| formula | symmetry | case | theory | result |
|---|---|---|---|---|
| HoCoSi | Pnma | (201) surface | r2SCAN meta-GGA | surface energy 1.63 J m-2 |
| sodium aurate (NaAuO2) | Cmcm | - | r2SCAN meta-GGA | formation energy -0.90 eV atom⁻¹ |
| Hf3OS5 | P21/m | - | r²SCAN+rVV10 | formation energy -2.11 eV atom⁻¹ |
| MgAl2SiN4 | Pmn21 | - | r²SCAN+rVV10 | magnetic moment 0.00 μB/atom |
| Pd16S7 | I-43m | - | r²SCAN with the coupling to phonons | linear specific heat coefficient at the r2SCAN level 55.86 mJ/(mol K²) |
| BaLaPd2O4 | P4/mmm | - | r²SCAN, from the optical spectrum | intraband plasma energy ħω_p 3.61 eV |
| Cs5As6I | P-6m2 | - | r²SCAN+rVV10 | magnetic moment 0.00 μB/atom |
| Hf4Ni3CuSn4 | P-43m | - | r2SCAN meta-GGA | K0 134 GPa |